Simulation summary

Calculations on MgAl10O16 (R3m) (temperature: 300, grain: 20, mass of: Al, mass: 69.7) with Boltzmann equation in r²SCAN, with Al's mass set to 69.7 yield a share of κ_lat due to interband phonon tunnelling at 300 K (r2SCAN, Boltzmann equation, mass substitution on one element) of 5.49 %, a four-phonon contribution to the total scattering rate of heat-carrying phonons at 300 K with one element's mass modified (BTE, r2SCAN) of 2.5 %, a mean free path Λ50 at which the normalized cumulative κ_lat reaches 0.5 (r²SCAN BTE, one element's mass modified, T = 300 K) of 134.1 nm, a lattice thermal conductivity along the a axis at 300 K from the Boltzmann transport equation in r2SCAN with the atomic mass of one element changed of 20.41 W/(m K), a b-axis lattice thermal conductivity at 300 K (BTE, r2SCAN) with the atomic mass of one element changed of 20.41 W/(m K) and a c-axis lattice thermal conductivity at 300 K from the Boltzmann transport equation in r2SCAN with the atomic mass of one element altered of 21.41 W/(m K).
Calculations on Ca2Al2O5 (Ima2) (temperature: 300, mass of: Ca, mass: 87.6) with Boltzmann equation in r²SCAN, with Ca's mass set to 87.6 yield a share of κ_lat due to interband phonon tunnelling at 300 K (r2SCAN, Boltzmann equation, mass substitution on one element) of 13.35 %, a four-phonon contribution to the total scattering rate of heat-carrying phonons at 300 K with one element's mass modified (BTE, r2SCAN) of 13.1 %, a mean free path Λ50 at which the normalized cumulative κ_lat reaches 0.5 (r²SCAN BTE, one element's mass modified, T = 300 K) of 48.9 nm, a lattice thermal conductivity along the a axis at 300 K from the Boltzmann transport equation in r2SCAN with the atomic mass of one element changed of 4.05 W/(m K), a b-axis lattice thermal conductivity at 300 K (BTE, r2SCAN) with the atomic mass of one element changed of 4.76 W/(m K) and a c-axis lattice thermal conductivity at 300 K from the Boltzmann transport equation in r2SCAN with the atomic mass of one element altered of 5.96 W/(m K).
Calculations on orthorhombic copper cadmium germanium sulfide (temperature: 300, mass of: Ge, mass: 28.1) with Boltzmann equation in r²SCAN, with Ge's mass set to 28.1 yield a share of κ_lat due to interband phonon tunnelling at 300 K (r2SCAN, Boltzmann equation, mass substitution on one element) of 3.09 %, a four-phonon contribution to the total scattering rate of heat-carrying phonons at 300 K with one element's mass modified (BTE, r2SCAN) of 17.7 %, a mean free path Λ50 at which the normalized cumulative κ_lat reaches 0.5 (r²SCAN BTE, one element's mass modified, T = 300 K) of 153.6 nm, a lattice thermal conductivity along the a axis at 300 K from the Boltzmann transport equation in r2SCAN with the atomic mass of one element changed of 4.77 W/(m K), a b-axis lattice thermal conductivity at 300 K (BTE, r2SCAN) with the atomic mass of one element changed of 3.59 W/(m K) and a c-axis lattice thermal conductivity at 300 K from the Boltzmann transport equation in r2SCAN with the atomic mass of one element altered of 4.67 W/(m K).
With Boltzmann equation in r²SCAN, with In's mass set to 24.3, we obtain for InMg2N4Sb (Pmn2_1, orthorhombic) (temperature: 300, mass of: In, mass: 24.3) a share of κ_lat due to interband phonon tunnelling at 300 K (r2SCAN, Boltzmann equation, mass substitution on one element) of 0.33 %, a four-phonon contribution to the total scattering rate of heat-carrying phonons at 300 K with one element's mass modified (BTE, r2SCAN) of 2.6 %, a mean free path Λ50 at which the normalized cumulative κ_lat reaches 0.5 (r²SCAN BTE, one element's mass modified, T = 300 K) of 317.9 nm, a lattice thermal conductivity along the a axis at 300 K from the Boltzmann transport equation in r2SCAN with the atomic mass of one element changed of 57.52 W/(m K), a b-axis lattice thermal conductivity at 300 K (BTE, r2SCAN) with the atomic mass of one element changed of 44.93 W/(m K) and a c-axis lattice thermal conductivity at 300 K from the Boltzmann transport equation in r2SCAN with the atomic mass of one element altered of 55.65 W/(m K).
Calculations on CdCuGaS3 (Cm, monoclinic) (temperature: 300, mass of: Cd, mass: 69.7) with Boltzmann equation in r²SCAN, with Cd's mass set to 69.7 yield a share of κ_lat due to interband phonon tunnelling at 300 K (r2SCAN, Boltzmann equation, mass substitution on one element) of 1.81 %, a four-phonon contribution to the total scattering rate of heat-carrying phonons at 300 K with one element's mass modified (BTE, r2SCAN) of 17.7 %, a mean free path Λ50 at which the normalized cumulative κ_lat reaches 0.5 (r²SCAN BTE, one element's mass modified, T = 300 K) of 116.6 nm, a lattice thermal conductivity along the a axis at 300 K from the Boltzmann transport equation in r2SCAN with the atomic mass of one element changed of 6.14 W/(m K), a b-axis lattice thermal conductivity at 300 K (BTE, r2SCAN) with the atomic mass of one element changed of 7.75 W/(m K) and a c-axis lattice thermal conductivity at 300 K from the Boltzmann transport equation in r2SCAN with the atomic mass of one element altered of 6.03 W/(m K).
Calculations on AgAlTe2 (I-42d) (temperature: 300, mass of: Ag, mass: 6.9) with Boltzmann equation in r²SCAN, with Ag's mass set to 6.9 yield a share of κ_lat due to interband phonon tunnelling at 300 K (r2SCAN, Boltzmann equation, mass substitution on one element) of 2.42 %, a four-phonon contribution to the total scattering rate of heat-carrying phonons at 300 K with one element's mass modified (BTE, r2SCAN) of 18.1 %, a mean free path Λ50 at which the normalized cumulative κ_lat reaches 0.5 (r²SCAN BTE, one element's mass modified, T = 300 K) of 60.2 nm, a lattice thermal conductivity along the a axis at 300 K from the Boltzmann transport equation in r2SCAN with the atomic mass of one element changed of 4.34 W/(m K), a b-axis lattice thermal conductivity at 300 K (BTE, r2SCAN) with the atomic mass of one element changed of 4.34 W/(m K) and a c-axis lattice thermal conductivity at 300 K from the Boltzmann transport equation in r2SCAN with the atomic mass of one element altered of 4.03 W/(m K).
With Boltzmann equation in r²SCAN+rVV10, with Al's mass set to 127.6, we obtain for AlSiTe (R-3m, rhombohedral) (temperature: 300, mass of: Al, mass: 127.6) a share of κ_lat due to interband phonon tunnelling at 300 K (r2SCAN, Boltzmann equation, mass substitution on one element) of 0.27 %, a four-phonon contribution to the total scattering rate of heat-carrying phonons at 300 K with one element's mass modified (BTE, r2SCAN) of 20.1 %, a mean free path Λ50 at which the normalized cumulative κ_lat reaches 0.5 (r²SCAN BTE, one element's mass modified, T = 300 K) of 175.8 nm, a lattice thermal conductivity along the a axis at 300 K from the Boltzmann transport equation in r2SCAN with the atomic mass of one element changed of 31.41 W/(m K), a b-axis lattice thermal conductivity at 300 K (BTE, r2SCAN) with the atomic mass of one element changed of 31.41 W/(m K) and a c-axis lattice thermal conductivity at 300 K from the Boltzmann transport equation in r2SCAN with the atomic mass of one element altered of 2.01 W/(m K).
With Boltzmann equation in r²SCAN, with Ce's mass set to 40, we obtain for CeGaO6Sb (P312, trigonal) (temperature: 300, grain: 20, mass of: Ce, mass: 40.0) a share of κ_lat due to interband phonon tunnelling at 300 K (r2SCAN, Boltzmann equation, mass substitution on one element) of 3.28 %, a four-phonon contribution to the total scattering rate of heat-carrying phonons at 300 K with one element's mass modified (BTE, r2SCAN) of 2.6 %, a mean free path Λ50 at which the normalized cumulative κ_lat reaches 0.5 (r²SCAN BTE, one element's mass modified, T = 300 K) of 46.6 nm, a lattice thermal conductivity along the a axis at 300 K from the Boltzmann transport equation in r2SCAN with the atomic mass of one element changed of 11.58 W/(m K), a b-axis lattice thermal conductivity at 300 K (BTE, r2SCAN) with the atomic mass of one element changed of 11.58 W/(m K) and a c-axis lattice thermal conductivity at 300 K from the Boltzmann transport equation in r2SCAN with the atomic mass of one element altered of 9.69 W/(m K).
With Boltzmann equation in r²SCAN, with As's mass set to 31, we obtain for Zn2Ge2AsP3 (C2) (temperature: 300, mass of: As, mass: 31.0) a share of κ_lat due to interband phonon tunnelling at 300 K (r2SCAN, Boltzmann equation, mass substitution on one element) of 0.29 %, a four-phonon contribution to the total scattering rate of heat-carrying phonons at 300 K with one element's mass modified (BTE, r2SCAN) of 9.1 %, a mean free path Λ50 at which the normalized cumulative κ_lat reaches 0.5 (r²SCAN BTE, one element's mass modified, T = 300 K) of 446.7 nm, a lattice thermal conductivity along the a axis at 300 K from the Boltzmann transport equation in r2SCAN with the atomic mass of one element changed of 38.34 W/(m K), a b-axis lattice thermal conductivity at 300 K (BTE, r2SCAN) with the atomic mass of one element changed of 34.58 W/(m K) and a c-axis lattice thermal conductivity at 300 K from the Boltzmann transport equation in r2SCAN with the atomic mass of one element altered of 38.10 W/(m K).
Calculations on spinel MgRh2O4 (Fd-3m) (temperature: 300, mass of: Rh, mass: 27.0) with Boltzmann equation in r²SCAN, with Rh's mass set to 27 yield a share of κ_lat due to interband phonon tunnelling at 300 K (r2SCAN, Boltzmann equation, mass substitution on one element) of 1.00 %, a four-phonon contribution to the total scattering rate of heat-carrying phonons at 300 K with one element's mass modified (BTE, r2SCAN) of 3.0 %, a mean free path Λ50 at which the normalized cumulative κ_lat reaches 0.5 (r²SCAN BTE, one element's mass modified, T = 300 K) of 128.8 nm, a lattice thermal conductivity along the a axis at 300 K from the Boltzmann transport equation in r2SCAN with the atomic mass of one element changed of 55.12 W/(m K), a b-axis lattice thermal conductivity at 300 K (BTE, r2SCAN) with the atomic mass of one element changed of 55.12 W/(m K) and a c-axis lattice thermal conductivity at 300 K from the Boltzmann transport equation in r2SCAN with the atomic mass of one element altered of 55.12 W/(m K).
With Boltzmann equation in r²SCAN, with Mg's mass set to 65.4, we obtain for ordered Mg0.5Zn0.5O (Pna2_1, orthorhombic) (temperature: 300, grain: 20, mass of: Mg, mass: 65.4) a share of κ_lat due to interband phonon tunnelling at 300 K (r2SCAN, Boltzmann equation, mass substitution on one element) of 0.91 %, a four-phonon contribution to the total scattering rate of heat-carrying phonons at 300 K with one element's mass modified (BTE, r2SCAN) of 8.1 %, a mean free path Λ50 at which the normalized cumulative κ_lat reaches 0.5 (r²SCAN BTE, one element's mass modified, T = 300 K) of 123.1 nm, a lattice thermal conductivity along the a axis at 300 K from the Boltzmann transport equation in r2SCAN with the atomic mass of one element changed of 41.28 W/(m K), a b-axis lattice thermal conductivity at 300 K (BTE, r2SCAN) with the atomic mass of one element changed of 40.02 W/(m K) and a c-axis lattice thermal conductivity at 300 K from the Boltzmann transport equation in r2SCAN with the atomic mass of one element altered of 44.95 W/(m K).
Calculations on K2N2Si (Ibam, orthorhombic) (temperature: 300, mass of: K, mass: 220.0) with Boltzmann equation in r²SCAN, with K's mass set to 220 yield a share of κ_lat due to interband phonon tunnelling at 300 K (r2SCAN, Boltzmann equation, mass substitution on one element) of 1.62 %, a four-phonon contribution to the total scattering rate of heat-carrying phonons at 300 K with one element's mass modified (BTE, r2SCAN) of 11.3 %, a mean free path Λ50 at which the normalized cumulative κ_lat reaches 0.5 (r²SCAN BTE, one element's mass modified, T = 300 K) of 26.9 nm, a lattice thermal conductivity along the a axis at 300 K from the Boltzmann transport equation in r2SCAN with the atomic mass of one element changed of 0.79 W/(m K), a b-axis lattice thermal conductivity at 300 K (BTE, r2SCAN) with the atomic mass of one element changed of 0.61 W/(m K) and a c-axis lattice thermal conductivity at 300 K from the Boltzmann transport equation in r2SCAN with the atomic mass of one element altered of 29.95 W/(m K).
With Boltzmann equation in r²SCAN, with Y's mass set to 209, we obtain for O4SbY (P-1, triclinic) (temperature: 300, mass of: Y, mass: 209.0) a share of κ_lat due to interband phonon tunnelling at 300 K (r2SCAN, Boltzmann equation, mass substitution on one element) of 6.96 %, a four-phonon contribution to the total scattering rate of heat-carrying phonons at 300 K with one element's mass modified (BTE, r2SCAN) of 7.3 %, a mean free path Λ50 at which the normalized cumulative κ_lat reaches 0.5 (r²SCAN BTE, one element's mass modified, T = 300 K) of 49.7 nm, a lattice thermal conductivity along the a axis at 300 K from the Boltzmann transport equation in r2SCAN with the atomic mass of one element changed of 5.39 W/(m K), a b-axis lattice thermal conductivity at 300 K (BTE, r2SCAN) with the atomic mass of one element changed of 5.30 W/(m K) and a c-axis lattice thermal conductivity at 300 K from the Boltzmann transport equation in r2SCAN with the atomic mass of one element altered of 3.73 W/(m K).
With Boltzmann equation in r²SCAN, with Ba's mass set to 40.1, we obtain for BaMgF4 (barium magnesium fluoride) (Cmc2_1, orthorhombic) (temperature: 300, mass of: Ba, mass: 40.1) a share of κ_lat due to interband phonon tunnelling at 300 K (r2SCAN, Boltzmann equation, mass substitution on one element) of 29.57 %, a four-phonon contribution to the total scattering rate of heat-carrying phonons at 300 K with one element's mass modified (BTE, r2SCAN) of 17.7 %, a mean free path Λ50 at which the normalized cumulative κ_lat reaches 0.5 (r²SCAN BTE, one element's mass modified, T = 300 K) of 9.0 nm, a lattice thermal conductivity along the a axis at 300 K from the Boltzmann transport equation in r2SCAN with the atomic mass of one element changed of 2.71 W/(m K), a b-axis lattice thermal conductivity at 300 K (BTE, r2SCAN) with the atomic mass of one element changed of 1.60 W/(m K) and a c-axis lattice thermal conductivity at 300 K from the Boltzmann transport equation in r2SCAN with the atomic mass of one element altered of 2.36 W/(m K).
With Boltzmann equation in r²SCAN+rVV10, with Mg's mass set to 112.4, we obtain for ordered MgTe0.75Se0.25 (P-4m2, tetragonal) (temperature: 300, mass of: Mg, mass: 112.4) a share of κ_lat due to interband phonon tunnelling at 300 K (r2SCAN, Boltzmann equation, mass substitution on one element) of 1.00 %, a four-phonon contribution to the total scattering rate of heat-carrying phonons at 300 K with one element's mass modified (BTE, r2SCAN) of 16.0 %, a mean free path Λ50 at which the normalized cumulative κ_lat reaches 0.5 (r²SCAN BTE, one element's mass modified, T = 300 K) of 95.6 nm, a lattice thermal conductivity along the a axis at 300 K from the Boltzmann transport equation in r2SCAN with the atomic mass of one element changed of 6.69 W/(m K), a b-axis lattice thermal conductivity at 300 K (BTE, r2SCAN) with the atomic mass of one element changed of 6.69 W/(m K) and a c-axis lattice thermal conductivity at 300 K from the Boltzmann transport equation in r2SCAN with the atomic mass of one element altered of 5.74 W/(m K).
With Boltzmann equation in r²SCAN, with Hf's mass set to 40, we obtain for Ca2Hf3O8 (C2/m, monoclinic) (temperature: 300, mass of: Hf, mass: 40.0) a share of κ_lat due to interband phonon tunnelling at 300 K (r2SCAN, Boltzmann equation, mass substitution on one element) of 4.95 %, a four-phonon contribution to the total scattering rate of heat-carrying phonons at 300 K with one element's mass modified (BTE, r2SCAN) of 4.0 %, a mean free path Λ50 at which the normalized cumulative κ_lat reaches 0.5 (r²SCAN BTE, one element's mass modified, T = 300 K) of 38.4 nm, a lattice thermal conductivity along the a axis at 300 K from the Boltzmann transport equation in r2SCAN with the atomic mass of one element changed of 6.97 W/(m K), a b-axis lattice thermal conductivity at 300 K (BTE, r2SCAN) with the atomic mass of one element changed of 8.98 W/(m K) and a c-axis lattice thermal conductivity at 300 K from the Boltzmann transport equation in r2SCAN with the atomic mass of one element altered of 10.35 W/(m K).
Calculations on BCa3O3Sb (P6_3/mmc, hexagonal) (temperature: 300, mass of: Ca, mass: 87.6) with Boltzmann equation in r²SCAN+rVV10, with Ca's mass set to 87.6 yield a share of κ_lat due to interband phonon tunnelling at 300 K (r2SCAN, Boltzmann equation, mass substitution on one element) of 7.43 %, a four-phonon contribution to the total scattering rate of heat-carrying phonons at 300 K with one element's mass modified (BTE, r2SCAN) of 10.9 %, a mean free path Λ50 at which the normalized cumulative κ_lat reaches 0.5 (r²SCAN BTE, one element's mass modified, T = 300 K) of 18.7 nm, a lattice thermal conductivity along the a axis at 300 K from the Boltzmann transport equation in r2SCAN with the atomic mass of one element changed of 2.39 W/(m K), a b-axis lattice thermal conductivity at 300 K (BTE, r2SCAN) with the atomic mass of one element changed of 2.39 W/(m K) and a c-axis lattice thermal conductivity at 300 K from the Boltzmann transport equation in r2SCAN with the atomic mass of one element altered of 2.85 W/(m K).
With Boltzmann equation in r²SCAN, with La's mass set to 55, we obtain for La2Zr2O7 (Fd-3m) (temperature: 300, mass of: La, mass: 55.0) a share of κ_lat due to interband phonon tunnelling at 300 K (r2SCAN, Boltzmann equation, mass substitution on one element) of 19.31 %, a four-phonon contribution to the total scattering rate of heat-carrying phonons at 300 K with one element's mass modified (BTE, r2SCAN) of 10.9 %, a mean free path Λ50 at which the normalized cumulative κ_lat reaches 0.5 (r²SCAN BTE, one element's mass modified, T = 300 K) of 23.8 nm, a lattice thermal conductivity along the a axis at 300 K from the Boltzmann transport equation in r2SCAN with the atomic mass of one element changed of 3.40 W/(m K), a b-axis lattice thermal conductivity at 300 K (BTE, r2SCAN) with the atomic mass of one element changed of 3.40 W/(m K) and a c-axis lattice thermal conductivity at 300 K from the Boltzmann transport equation in r2SCAN with the atomic mass of one element altered of 3.40 W/(m K).
With Boltzmann equation in r²SCAN, with Al's mass set to 69.7, we obtain for chalcopyrite copper aluminum sulfide (temperature: 300, mass of: Al, mass: 69.7) a share of κ_lat due to interband phonon tunnelling at 300 K (r2SCAN, Boltzmann equation, mass substitution on one element) of 1.50 %, a four-phonon contribution to the total scattering rate of heat-carrying phonons at 300 K with one element's mass modified (BTE, r2SCAN) of 14.9 %, a mean free path Λ50 at which the normalized cumulative κ_lat reaches 0.5 (r²SCAN BTE, one element's mass modified, T = 300 K) of 185.4 nm, a lattice thermal conductivity along the a axis at 300 K from the Boltzmann transport equation in r2SCAN with the atomic mass of one element changed of 9.54 W/(m K), a b-axis lattice thermal conductivity at 300 K (BTE, r2SCAN) with the atomic mass of one element changed of 9.54 W/(m K) and a c-axis lattice thermal conductivity at 300 K from the Boltzmann transport equation in r2SCAN with the atomic mass of one element altered of 10.21 W/(m K).
With Boltzmann equation in r²SCAN+rVV10, with In's mass set to 28, we obtain for InSiS3 (P-31m) (temperature: 300, mass of: In, mass: 28.0) a share of κ_lat due to interband phonon tunnelling at 300 K (r2SCAN, Boltzmann equation, mass substitution on one element) of 3.09 %, a four-phonon contribution to the total scattering rate of heat-carrying phonons at 300 K with one element's mass modified (BTE, r2SCAN) of 5.1 %, a mean free path Λ50 at which the normalized cumulative κ_lat reaches 0.5 (r²SCAN BTE, one element's mass modified, T = 300 K) of 56.1 nm, a lattice thermal conductivity along the a axis at 300 K from the Boltzmann transport equation in r2SCAN with the atomic mass of one element changed of 12.83 W/(m K), a b-axis lattice thermal conductivity at 300 K (BTE, r2SCAN) with the atomic mass of one element changed of 12.83 W/(m K) and a c-axis lattice thermal conductivity at 300 K from the Boltzmann transport equation in r2SCAN with the atomic mass of one element altered of 2.32 W/(m K).
With Boltzmann equation in r²SCAN, with Zn's mass set to 28, we obtain for BeN4Si2Zn (I-4, tetragonal) (temperature: 300, mass of: Zn, mass: 28.0) a share of κ_lat due to interband phonon tunnelling at 300 K (r2SCAN, Boltzmann equation, mass substitution on one element) of 0.16 %, a four-phonon contribution to the total scattering rate of heat-carrying phonons at 300 K with one element's mass modified (BTE, r2SCAN) of 1.9 %, a mean free path Λ50 at which the normalized cumulative κ_lat reaches 0.5 (r²SCAN BTE, one element's mass modified, T = 300 K) of 192.4 nm, a lattice thermal conductivity along the a axis at 300 K from the Boltzmann transport equation in r2SCAN with the atomic mass of one element changed of 72.40 W/(m K), a b-axis lattice thermal conductivity at 300 K (BTE, r2SCAN) with the atomic mass of one element changed of 72.40 W/(m K) and a c-axis lattice thermal conductivity at 300 K from the Boltzmann transport equation in r2SCAN with the atomic mass of one element altered of 88.80 W/(m K).
Calculations on CaGa10O16 (R3m, rhombohedral) (temperature: 300, grain: 20, mass of: Ca, mass: 24.3) with Boltzmann equation in r²SCAN, with Ca's mass set to 24.3 yield a share of κ_lat due to interband phonon tunnelling at 300 K (r2SCAN, Boltzmann equation, mass substitution on one element) of 16.89 %, a four-phonon contribution to the total scattering rate of heat-carrying phonons at 300 K with one element's mass modified (BTE, r2SCAN) of 6.6 %, a mean free path Λ50 at which the normalized cumulative κ_lat reaches 0.5 (r²SCAN BTE, one element's mass modified, T = 300 K) of 37.2 nm, a lattice thermal conductivity along the a axis at 300 K from the Boltzmann transport equation in r2SCAN with the atomic mass of one element changed of 4.16 W/(m K), a b-axis lattice thermal conductivity at 300 K (BTE, r2SCAN) with the atomic mass of one element changed of 4.16 W/(m K) and a c-axis lattice thermal conductivity at 300 K from the Boltzmann transport equation in r2SCAN with the atomic mass of one element altered of 5.87 W/(m K).
With Boltzmann equation in r²SCAN, with Ca's mass set to 87.6, we obtain for orthorhombic calcium bismuth tantalate (temperature: 300, mass of: Ca, mass: 87.6) a share of κ_lat due to interband phonon tunnelling at 300 K (r2SCAN, Boltzmann equation, mass substitution on one element) of 41.00 %, a four-phonon contribution to the total scattering rate of heat-carrying phonons at 300 K with one element's mass modified (BTE, r2SCAN) of 16.0 %, a mean free path Λ50 at which the normalized cumulative κ_lat reaches 0.5 (r²SCAN BTE, one element's mass modified, T = 300 K) of 1.9 nm, a lattice thermal conductivity along the a axis at 300 K from the Boltzmann transport equation in r2SCAN with the atomic mass of one element changed of 0.82 W/(m K), a b-axis lattice thermal conductivity at 300 K (BTE, r2SCAN) with the atomic mass of one element changed of 1.79 W/(m K) and a c-axis lattice thermal conductivity at 300 K from the Boltzmann transport equation in r2SCAN with the atomic mass of one element altered of 1.88 W/(m K).
With Boltzmann equation in r²SCAN+rVV10, with Mg's mass set to 89, we obtain for ordered Mg0.5Cd0.25Zn0.25Se (I-42m, tetragonal) (temperature: 300, mass of: Mg, mass: 89.0) a share of κ_lat due to interband phonon tunnelling at 300 K (r2SCAN, Boltzmann equation, mass substitution on one element) of 1.89 %, a four-phonon contribution to the total scattering rate of heat-carrying phonons at 300 K with one element's mass modified (BTE, r2SCAN) of 15.6 %, a mean free path Λ50 at which the normalized cumulative κ_lat reaches 0.5 (r²SCAN BTE, one element's mass modified, T = 300 K) of 123.2 nm, a lattice thermal conductivity along the a axis at 300 K from the Boltzmann transport equation in r2SCAN with the atomic mass of one element changed of 7.58 W/(m K), a b-axis lattice thermal conductivity at 300 K (BTE, r2SCAN) with the atomic mass of one element changed of 7.58 W/(m K) and a c-axis lattice thermal conductivity at 300 K from the Boltzmann transport equation in r2SCAN with the atomic mass of one element altered of 7.21 W/(m K).